mBEEF predicts that Sb substituting for Te (site 2 of 3) in Pb6SSe2Te3 (P1) (1 in 6) (remark: doubtful: it includes the strain energy of another functional's geometry) has a substitution energy of 1.33 eV.
PBEsol+D3 predicts that Al<sub>Cd</sub> in magnesium cadmium zinc selenide (Mg<sub>2</sub>CdZnSe<sub>4</sub>) (P3m1) (1 of 4 replaced) (remark: doubtful: it includes the strain energy of another functional's geometry) has a substitution energy of 0.46 eV.
HSE gives Sn<sub>Si</sub> in CrB-type yttrium monosilicide (1 of 16 replaced) (remark: doubtful: it includes the strain energy of another functional's geometry) a substitution energy of 0.53 eV.
r²SCAN gives Ce substituting for Sr (4-fold site) in SrHfO3 (Cmcm) (1 in 8) a substitution energy of 1.09 eV.
BEEF-vdW gives Hf substituting for Nb (site 2 of 3) in ZrNb5C5 (P-1) (1 in 15) (remark: doubtful: it includes the strain energy of another functional's geometry) a substitution energy of -0.54 eV.
PET-OMat-S+D3(BJ) (machine-learned potential) predicts that Cd<sub>In</sub> (site 2 of 4) in In<sub>7</sub>AsSb<sub>6</sub> (I-4m2) (1 of 14 replaced) has a substitution energy of 0.49 eV.
optB88-vdW predicts that Ge<sub>Ga</sub> in hafnium gallium carbide (Hf<sub>2</sub>GaC) (R3m) (1 of 7 replaced) (remark: doubtful: it includes the strain energy of another functional's geometry) has a substitution energy of -0.23 eV.
SevenNet-0 (machine-learned potential) predicts that P<sub>S</sub> (site 2 of 2) in In<sub>5</sub>GaSe<sub>4</sub>S<sub>2</sub> (P3m1) (1 of 6 replaced) (remark: doubtful: it includes the strain energy of another functional's geometry) has a substitution energy of 1.30 eV.
PET-OMat-S (machine-learned potential) gives C<sub>Ge</sub> (next to 2 Si and 2 Sn) in Sn<sub>3</sub>Ge<sub>2</sub>Si<sub>7</sub> (Pm) (1 of 4 replaced) a substitution energy of 1.51 eV.
vdW-DF-cx gives Sn substituting for Ge in Ca2GeS4 (Ama2) (1 in 4) (remark: doubtful: it includes the strain energy of another functional's geometry) a substitution energy of 0.27 eV.
PET-OMat-S (machine-learned potential) predicts that N substituting for C (next to 6 Ti) in ZrTi3C2 (P-3m1) (1 in 12) has a substitution energy of -1.99 eV.
MACE-MPA-0 (machine-learned potential) predicts that Al<sub>In</sub> in niobium indium carbide MAX phase (1 of 8 replaced) has a substitution energy of -0.21 eV.
PET-OMAD-S (machine-learned potential) predicts that Sn substituting for Ge in BaIn4Ge2 (P42/mnm) (1 in 8) has a substitution energy of -0.14 eV.
PET-MAD-S 1.6+D3(BJ) (machine-learned potential) predicts that Te<sub>Sb</sub> (site 2 of 8) in ordered Ga<sub>0.625</sub>Al<sub>0.375</sub>Sb (Cm) (1 of 24 replaced) has a substitution energy of 0.00 eV.
r2SCAN+D3(BJ)-ATM predicts that Ta substituting for Ti (site 2 of 2) in Ti4InC2P (P-6m2) (1 in 16) has a substitution energy of 0.27 eV.
PET-OMat-S (machine-learned potential) gives Zn<sub>In</sub> in a sheet of ordered In<sub>0.5</sub>Ga<sub>0.5</sub>Te (1 of 9 replaced) a substitution energy of 0.29 eV.
HSE gives Fe<sub>Al</sub> (next to 8 Al, 1 Cu, 2 Ti and 1 W) in Ti<sub>2</sub>WCuAl<sub>8</sub> intermetallic (Amm2) (1 of 24 replaced) a substitution energy of -0.05 eV.
BLYP gives Zn<sub>Al</sub> (4-fold site) in CaPtAl<sub>4</sub> intermetallic (P2<sub>1</sub>/m) (1 of 16 replaced) (remark: doubtful: it includes the strain energy of another functional's geometry) a substitution energy of 0.62 eV.
HSE predicts that Fe_Cu in LaScCu4 (Cmmm, No. 65) (1 out of 16) has a substitution energy of 0.84 eV.
OFR2 predicts that palladium substituting for copper in stannite Cu2HgSnTe4 (1 out of 8) (remark: doubtful: it includes the strain energy of another functional's geometry) has a substitution energy of 0.12 eV.
WC gives Ag substituting for Ni (5-fold site) in Sr2MnNi3Ge4 (C222) (1 in 9) (remark: doubtful: it includes the strain energy of another functional's geometry) a substitution energy of 0.64 eV.
GGA-PBEsol predicts that niobium-site vanadium in Ti<sub>4</sub>Nb<sub>4</sub>Rh intermetallic (I4/mmm) (1 of 12 replaced) has a substitution energy of 0.12 eV.
GGA-PBEsol predicts that As substituting for Ag in α′-Ag3In (Pm-3m) (1 in 24) (remark: doubtful) has a substitution energy of 0.54 eV.
rev-vdW-DF2 predicts that As<sub>S</sub> (site 1 of 4) in W<sub>3</sub>SnS<sub>4</sub>Se<sub>4</sub> (Pm) (1 of 8 replaced) (remark: doubtful: it includes the strain energy of another functional's geometry) has a substitution energy of 2.00 eV.